Computed values

Compound & Space group & Method & Formation energy [eV per atom] \\
\hline
LiAgGa2Sn2Se8 & Imm2 & hybrid DFT (HSE06) & -0.5 \\